DFT results

4H-silicon carbide, N–S defect pair (N_C–S_C), in its lowest form at each charge; HSE06 (remark: not checked against measurements); thermodynamic transition level ε(+1/0) relative to the valence band maximum at a hydrostatic volumetric strain of -1.5%: 3.032 eV; thermodynamic transition level ε(+1/0) relative to the valence band maximum at a hydrostatic volumetric strain of +1.5%: 3.002 eV; ε(+1/0) − E_VBM at -2% biaxial (001) strain: 2.944 eV; ε(+1/0) − E_VBM at +2% biaxial (001) strain: 2.902 eV; defect level E(+1/0) − E_v in the most stable orientation, uniaxially stressed along [100] to -1% strain: 2.951 eV; defect level E(+1/0) − E_v in the most stable orientation, uniaxially stressed along [100] to +1% strain: 2.991 eV